Simulation summary

* clean (111) surface of iridium, C atom (bonded to 3 H and N; one of 10 alike) of intact adsorbed Ta(NMe2)5, coverage 0.98 per nm²: r2SCAN on r2SCAN+rVV10 geometries (remark: partly dissociated, with a bond stretched by over 18%; the hole is probably overscreened in this small cell; a charge-transfer final state, so the main line may lie higher) Bader charge of C with the core hole (hole charge included) -0.76 e, adsorbate's uptake of Bader electrons in response to core ionisation (overstates the charge transfer) 0.77
* O-covered Mo(110) (0.50 ML, threefold sites, 2×1), C atom (in C2H5O; bonded to 2 H, O and C) of reacted Si(OEt)4 (split into C6H15O3Si (on Mo and O) and C2H5O (on Mo)), coverage 0.89 per nm²: r2SCAN on r2SCAN+rVV10 geometries (remark: other products may be lower) Bader atomic charge q(C) in the electronic ground state 0.41 e, Bader charge of C with the core hole (hole charge included) -0.65 e, adsorbate's uptake of Bader electrons in response to core ionisation (overstates the charge transfer) 0.45
* hydroxylated wurtzite ZnO(0001), with 5.6 bridging OH per nm², C atom (in C4H10Ga; bonded to 2 H, C and Ga; one of 2 alike) of the adsorbed product of the step O-H* + GaEt3 → O-GaEt2* + C2H6, coverage 0.92 per nm²: r2SCAN on r2SCAN+rVV10 geometries (remark: the slab has an unscreened polarization field; the product may have lower forms) Bader atomic charge q(C) in the electronic ground state -0.30 e, Bader charge of C with the core hole (hole charge included) -1.16 e, adsorbate's uptake of Bader electrons in response to core ionisation (overstates the charge transfer) 0.16, range of initial-state C 1s core-level shifts among like atoms (max − min) 0.08 eV
* hydroxylated m-HfO$_{2}$($\bar{1}$11) with terminal and bridging OH coverages of 2.3 and 2.3 nm⁻², C atom (bonded to 2 O, and to O and Hf of the surface) of intact adsorbed CO2, coverage 0.76 per nm²: r2SCAN on r2SCAN+rVV10 geometries (remark: at best metastable, as a reacted form is lower) Bader atomic charge q(C) in the electronic ground state 2.28 e
* bare RuAl(110), C atom (in C5MoO5; bonded to O and Mo, and to 2 Ru and Al of the surface) of reacted Mo(CO)6 (split into C5MoO5 (on Al and Ru) and CO (on Al and Ru)), coverage 1.00 per nm²: r2SCAN on r2SCAN+rVV10 geometries (remark: other products may be lower) Bader atomic charge q(C) in the electronic ground state 0.17 e, Bader charge of C with the core hole (hole charge included) -0.46 e, adsorbate's uptake of Bader electrons in response to core ionisation (overstates the charge transfer) 1.04
* clean (111) surface of copper, C atom (bonded to 3 H and N; one of 6 alike) of intact adsorbed SiH(NMe2)3, coverage 1.14 per nm²: r2SCAN on r2SCAN+rVV10 geometries Bader atomic charge q(C) in the electronic ground state 0.41 e, Bader charge of C with the core hole (hole charge included) -0.77 e, adsorbate's uptake of Bader electrons in response to core ionisation (overstates the charge transfer) 0.41
* Si [No. 227], carbon replacing silicon at the intrinsic stacking fault on the (111) plane, charge 0: r2SCAN (VASP) Bader charge on C at the site closest to the fault plane -2.4 e, minimum C–Si separation for the site nearest the fault plane 2.011 Å, distance of the C atom from its nominal position when occupying the site nearest the fault plane 0.01 Å, carbon Bader net charge away from the fault (bulk-like site) -2.4 e, minimum C–Si distance far from the fault plane 2.013 Å, C off-site displacement (far from the fault plane) 0.00 Å
* (0001) face of ruthenium with 25% of its hcp hollows filled by oxygen in a 2×2 superstructure, C atom (in C10H9Ru; bonded to H, 2 C and Ru; one of 8 alike) of the adsorbed product of the step RuCp2 → C10H9Ru* + H* (RuCp2 dissociates at a C-H bond of a ring), coverage 0.99 per nm²: r2SCAN on r2SCAN+rVV10 geometries (remark: the product may have lower forms) Bader atomic charge q(C) in the electronic ground state -0.14 e, range of initial-state C 1s core-level shifts among like atoms (max − min) 0.34 eV
* α-cristobalite SiO$_{2}$(101) surface with 4.9 single silanol groups per nm², C atom (in C8H14HfNO; bonded to 3 H and O) of the adsorbed product of the step O-Hf(C5H5)(NMe2)2* + MeOH → O-Hf(C5H5)(NMe2)(OMe)* + HNMe2 (earlier: HfCp(NMe2)3 binds at O-H and loses NMe2 as HNMe2), coverage 0.61 per nm²: r2SCAN on r2SCAN+rVV10 geometries (remark: the product may have lower forms) Bader atomic charge q(C) in the electronic ground state 0.56 e, Bader charge of C with the core hole (hole charge included) -0.55 e, adsorbate's uptake of Bader electrons in response to core ionisation (overstates the charge transfer) 0.08
* bare, unpassivated (100) TiN, C atom (bonded to 3 H and C; one of 2 alike) of intact adsorbed acetylacetone (enol), coverage 0.86 per nm²: r2SCAN on r2SCAN+rVV10 geometries Bader atomic charge q(C) in the electronic ground state 0.08 e, range of initial-state C 1s core-level shifts among like atoms (max − min) 0.28 eV
* pristine surface of amorphous InGaZnO$_{4}$, C atom (bonded to H and 2 C, and to Ga of the surface) of intact adsorbed MgCp2, coverage 0.86 per nm²: r2SCAN on r2SCAN+rVV10 geometries (remark: one small patch, and a learned potential made the glass; partly dissociated, with a bond stretched by over 18%; at best metastable, as a reacted form is lower) Bader atomic charge q(C) in the electronic ground state -0.15 e, Bader charge of C with the core hole (hole charge included) -1.28 e, adsorbate's uptake of Bader electrons in response to core ionisation (overstates the charge transfer) 0.24
* bare α-Al2O3(0001), C atom (bonded to 2 H and 2 C; one of 2 alike) of intact adsorbed Ru(EtCp)2, coverage 0.73 per nm²: r2SCAN on r2SCAN+rVV10 geometries Bader atomic charge q(C) in the electronic ground state 0.05 e, Bader charge of C with the core hole (hole charge included) -1.09 e, adsorbate's uptake of Bader electrons in response to core ionisation (overstates the charge transfer) 0.10, range of initial-state C 1s core-level shifts among like atoms (max − min) 0.21 eV
* one additional C atom incorporated in an amorphous WSi$_{2}$ matrix, in one cell, at the highest saddle of the easiest endless path, with nearby atoms W 1.95, W 1.97, W 2.24, W 2.38 Å away: r²SCAN (remark: a learned potential made the glass) partial charge on carbon from Bader analysis -1.35 e, approximate partial volume of C 7.7 Å³, largest displacement magnitude among host atoms (on Si) 0.79 Å
* bare, unpassivated (110) NiAl, C atom (bonded to H and 2 C; one of 3 alike) of intact adsorbed pyridine, coverage 1.08 per nm²: r2SCAN on r2SCAN+rVV10 geometries (remark: a charge-transfer final state, so the main line may lie higher) Bader charge of C with the core hole (hole charge included) -1.26 e, adsorbate's uptake of Bader electrons in response to core ionisation (overstates the charge transfer) 0.88
* bare W(110), C atom (in C6H13S; bonded to 2 H and 2 C; C-C 1.52 Å; one of 3 alike) of reacted HexSH (split into C6H13S (on W) and H (on W)), coverage 0.88 per nm²: r2SCAN on r2SCAN+rVV10 geometries (remark: other products may be lower) Bader atomic charge q(C) in the electronic ground state 0.04 e, Bader charge of C with the core hole (hole charge included) -1.07 e, adsorbate's uptake of Bader electrons in response to core ionisation (overstates the charge transfer) 0.39, range of initial-state C 1s core-level shifts among like atoms (max − min) 0.15 eV
* gaseous ethanol (EtOH), C atom (bonded to 2 H, O and C), isolated molecule: r2SCAN on r2SCAN+rVV10 geometries Bader atomic charge q(C) in the electronic ground state 0.55 e, Bader charge of C with the core hole (hole charge included) -0.56 e
* gaseous hexamethyldisilazane (SiMe3(NHSiMe3)), C atom (bonded to 3 H and Si; one of 6 alike), isolated molecule: r2SCAN on r2SCAN+rVV10 geometries Bader atomic charge q(C) in the electronic ground state -0.71 e, Bader charge of C with the core hole (hole charge included) -1.36 e, range of initial-state C 1s core-level shifts among like atoms (max − min) 0.14 eV
* clean C54-TiSi$_{2}$(001), C atom (bonded to 2 H and C, and to Si and Ti of the surface; one of 2 alike) of intact adsorbed C2H4, coverage 0.64 per nm²: r2SCAN on r2SCAN+rVV10 geometries (remark: the thin slab distorts; the surface is metastable, as it has a lower form) Bader atomic charge q(C) in the electronic ground state -0.59 e, Bader charge of C with the core hole (hole charge included) -1.29 e, adsorbate's uptake of Bader electrons in response to core ionisation (overstates the charge transfer) 0.51
* bare Rh(111), C atom (bonded to F, and to 3 Rh of the surface) of intact adsorbed CF, coverage 1.01 per nm²: r2SCAN on r2SCAN+rVV10 geometries Bader atomic charge q(C) in the electronic ground state 0.36 e, Bader charge of C with the core hole (hole charge included) -0.18 e, adsorbate's uptake of Bader electrons in response to core ionisation (overstates the charge transfer) 1.26